Calculated properties

Crystal & Space group & Theory & Remark & Bulk over shear modulus & Longitudinal sound speed [km/s] & Transverse sound speed [km/s] & Mean sound speed [km/s] & Debye temperature [K] & Minimum lattice thermal conductivity [W/(m K)] \\
\hline
Ni₈As₂P & C2/m & DFT (r2SCAN) & metallic, and in good metals electrons carry most of the heat & 3.86 & 5.48 & 2.40 & 2.71 & 359 & 1.1 \\
Ta₆S & P1̄ & DFT (r2SCAN) & metallic, and in good metals electrons carry most of the heat & 2.58 & 4.54 & 2.30 & 2.57 & 295 & 0.75 \\
Ca₂ZnGa₂ & C2/m & DFT (r2SCAN) & metallic, and in good metals electrons carry most of the heat & 1.65 & 4.61 & 2.67 & 2.97 & 311 & 0.69 \\
triclinic iron(III) vanadate & P1̄ & r2SCAN+U & - & 2.24 & 6.53 & 3.46 & 3.86 & 489 & 1.4 \\